DFT results

formula & space group & theory & result \\
\hline
ZrTlKTe3 & P2_1/m & r2SCAN+rVV10 & electron mass (along b) 0.31 m_e; electron mass (along a) 2.3 m_e; electron mass (normal to the ab plane) 11 m_e \\
potassium tritelluride (K2Te3) & Pnma & r2SCAN+rVV10 & electron mass (along a) 0.13 m_e; electron mass (along c) 0.33 m_e; electron mass (along b) 13 m_e \\
In3PTe3 & Pmn2_1 & r2SCAN+rVV10 & electron mass (along a) 0.082 m_e; electron mass (along c) 0.13 m_e; electron mass (along b) 0.13 m_e \\
ScTlGeI6 & P312 & r2SCAN+rVV10 & electron mass (in the ab plane) 6.7 m_e; electron mass (along c) 3.2 m_e \\